Simulation summary

NiSiAsP$_2$ [Cm, #8] | r2SCAN | volume-normalised absorption cross-section of a small spherical particle in water over 400–700 nm: 10 μm²/μm³ | volume-normalised absorption cross-section of a small spherical particle in water over 700–1350 nm: 7.5 μm²/μm³
Y$_4$MgRu$_3$ [P4/mmm, #123] | r2SCAN | volume-normalised absorption cross-section of a small spherical particle in water over 400–700 nm: 18 μm²/μm³ | volume-normalised absorption cross-section of a small spherical particle in water over 700–1350 nm: 6.3 μm²/μm³
V4CrRu [Cmmm] | r2SCAN | volume-normalised absorption cross-section of a small spherical particle in water over 400–700 nm: 7.9 μm²/μm³ | volume-normalised absorption cross-section of a small spherical particle in water over 700–1350 nm: 3.6 μm²/μm³
BaMgZn$_3$ [P4$_2$/mmc, #131] | r2SCAN | volume-normalised absorption cross-section of a small spherical particle in water over 400–700 nm: 19 μm²/μm³ | volume-normalised absorption cross-section of a small spherical particle in water over 700–1350 nm: 6.2 μm²/μm³
Sc2Rh3Si [P63/mmc] | r2SCAN | volume-normalised absorption cross-section of a small spherical particle in water over 400–700 nm: 12 μm²/μm³ | volume-normalised absorption cross-section of a small spherical particle in water over 700–1350 nm: 3.8 μm²/μm³
Y$_2$MgInC [P4/mmm, #123] | r2SCAN | volume-normalised absorption cross-section of a small spherical particle in water over 400–700 nm: 16 μm²/μm³ | volume-normalised absorption cross-section of a small spherical particle in water over 700–1350 nm: 9.2 μm²/μm³
LaNiGe3 [Cmmm] | r2SCAN | volume-normalised absorption cross-section of a small spherical particle in water over 400–700 nm: 15 μm²/μm³ | volume-normalised absorption cross-section of a small spherical particle in water over 700–1350 nm: 4.8 μm²/μm³
Y$_5$SnSe$_5$ [C2/m, #12] | r2SCAN+rVV10 | volume-normalised absorption cross-section of a small spherical particle in water over 400–700 nm: 11 μm²/μm³ | volume-normalised absorption cross-section of a small spherical particle in water over 700–1350 nm: 6.9 μm²/μm³
Ba2AgZn3Sn4 [P-4m2] | r2SCAN | volume-normalised absorption cross-section of a small spherical particle in water over 400–700 nm: 14 μm²/μm³ | volume-normalised absorption cross-section of a small spherical particle in water over 700–1350 nm: 7.5 μm²/μm³
ZrTi$_5$Ru$_4$ [P4/mmm, #123] | r2SCAN | volume-normalised absorption cross-section of a small spherical particle in water over 400–700 nm: 7.8 μm²/μm³ | volume-normalised absorption cross-section of a small spherical particle in water over 700–1350 nm: 3.7 μm²/μm³
SrMg$_4$Pd$_2$ [P4$_2$/mnm, #136] | r2SCAN | volume-normalised absorption cross-section of a small spherical particle in water over 400–700 nm: 27 μm²/μm³ | volume-normalised absorption cross-section of a small spherical particle in water over 700–1350 nm: 3.8 μm²/μm³
La3Pt4Ga4 [Immm] | r2SCAN | volume-normalised absorption cross-section of a small spherical particle in water over 400–700 nm: 16 μm²/μm³ | volume-normalised absorption cross-section of a small spherical particle in water over 700–1350 nm: 5.4 μm²/μm³
Mo$_2$Fe$_3$Ni [P6$_3$/mmc, #194] | r2SCAN | volume-normalised absorption cross-section of a small spherical particle in water over 400–700 nm: 9.9 μm²/μm³ | volume-normalised absorption cross-section of a small spherical particle in water over 700–1350 nm: 3.1 μm²/μm³
La$_2$CoP [Amm2, #38] | r2SCAN | volume-normalised absorption cross-section of a small spherical particle in water over 400–700 nm: 18 μm²/μm³ | volume-normalised absorption cross-section of a small spherical particle in water over 700–1350 nm: 5.7 μm²/μm³
Cr$_2$SiB$_2$ [Cmmm, #65] | r2SCAN | volume-normalised absorption cross-section of a small spherical particle in water over 400–700 nm: 12 μm²/μm³ | volume-normalised absorption cross-section of a small spherical particle in water over 700–1350 nm: 3.4 μm²/μm³
LaIn2Sn [P4/mmm] | r2SCAN | volume-normalised absorption cross-section of a small spherical particle in water over 400–700 nm: 16 μm²/μm³ | volume-normalised absorption cross-section of a small spherical particle in water over 700–1350 nm: 3.6 μm²/μm³
BaSrPt$_2$Ga$_2$ [P-3m1, #164] | r2SCAN | volume-normalised absorption cross-section of a small spherical particle in water over 400–700 nm: 28 μm²/μm³ | volume-normalised absorption cross-section of a small spherical particle in water over 700–1350 nm: 11 μm²/μm³
Ba$_2$Sc$_2$Bi$_2$As [I4/mmm, #139] | r2SCAN+rVV10 | volume-normalised absorption cross-section of a small spherical particle in water over 400–700 nm: 13 μm²/μm³ | volume-normalised absorption cross-section of a small spherical particle in water over 700–1350 nm: 5.2 μm²/μm³
V2Mn3Ga [Cmmm] | r2SCAN | volume-normalised absorption cross-section of a small spherical particle in water over 400–700 nm: 10 μm²/μm³ | volume-normalised absorption cross-section of a small spherical particle in water over 700–1350 nm: 5.0 μm²/μm³
Y$_2$MnZnC [P4/mmm, #123] | r2SCAN | volume-normalised absorption cross-section of a small spherical particle in water over 400–700 nm: 18 μm²/μm³ | volume-normalised absorption cross-section of a small spherical particle in water over 700–1350 nm: 6.8 μm²/μm³
AgCo2Te4 [Fd-3m] | r2SCAN | volume-normalised absorption cross-section of a small spherical particle in water over 400–700 nm: 18 μm²/μm³ | volume-normalised absorption cross-section of a small spherical particle in water over 700–1350 nm: 6.0 μm²/μm³
Cu5AuGe [Cmmm] | r2SCAN | volume-normalised absorption cross-section of a small spherical particle in water over 400–700 nm: 23 μm²/μm³ | volume-normalised absorption cross-section of a small spherical particle in water over 700–1350 nm: 3.4 μm²/μm³
Zr4Ti3 [P63/m] | r2SCAN | volume-normalised absorption cross-section of a small spherical particle in water over 400–700 nm: 12 μm²/μm³ | volume-normalised absorption cross-section of a small spherical particle in water over 700–1350 nm: 3.7 μm²/μm³
Sc$_4$Os$_7$Ge$_6$ [Im-3m, #229] | r2SCAN | volume-normalised absorption cross-section of a small spherical particle in water over 400–700 nm: 10 μm²/μm³ | volume-normalised absorption cross-section of a small spherical particle in water over 700–1350 nm: 5.1 μm²/μm³
Ag$_2$AuSn$_2$ [P-1, #2] | r2SCAN | volume-normalised absorption cross-section of a small spherical particle in water over 400–700 nm: 15 μm²/μm³ | volume-normalised absorption cross-section of a small spherical particle in water over 700–1350 nm: 3.2 μm²/μm³
La$_2$NiRh [Fm-3m, #225] | r2SCAN | volume-normalised absorption cross-section of a small spherical particle in water over 400–700 nm: 15 μm²/μm³ | volume-normalised absorption cross-section of a small spherical particle in water over 700–1350 nm: 5.2 μm²/μm³
Sr$_4$InSnN$_2$ [Amm2, #38] | r2SCAN+rVV10 | volume-normalised absorption cross-section of a small spherical particle in water over 400–700 nm: 22 μm²/μm³ | volume-normalised absorption cross-section of a small spherical particle in water over 700–1350 nm: 6.5 μm²/μm³
Ca2PdPt3Sn4 [P-4m2] | r2SCAN | volume-normalised absorption cross-section of a small spherical particle in water over 400–700 nm: 32 μm²/μm³ | volume-normalised absorption cross-section of a small spherical particle in water over 700–1350 nm: 4.9 μm²/μm³
Y$_2$Rh$_5$Zn$_2$Sb [P4/mbm, #127] | r2SCAN | volume-normalised absorption cross-section of a small spherical particle in water over 400–700 nm: 17 μm²/μm³ | volume-normalised absorption cross-section of a small spherical particle in water over 700–1350 nm: 4.5 μm²/μm³
Ti$_2$Rh$_2$Zn [Immm, #71] | r2SCAN | volume-normalised absorption cross-section of a small spherical particle in water over 400–700 nm: 10 μm²/μm³ | volume-normalised absorption cross-section of a small spherical particle in water over 700–1350 nm: 5.3 μm²/μm³
Y6SbP3S2 [C2/m] | r2SCAN | volume-normalised absorption cross-section of a small spherical particle in water over 400–700 nm: 10 μm²/μm³ | volume-normalised absorption cross-section of a small spherical particle in water over 700–1350 nm: 17 μm²/μm³
CuAu$_5$Zn$_4$ [P4/mmm, #123] | r2SCAN | volume-normalised absorption cross-section of a small spherical particle in water over 400–700 nm: 19 μm²/μm³ | volume-normalised absorption cross-section of a small spherical particle in water over 700–1350 nm: 0.90 μm²/μm³